We ran r2SCAN+U on Cs3NpCl8 (Cc) and found that its energy above hull is 107 meV/atom and its density is 3.68 g/cm³.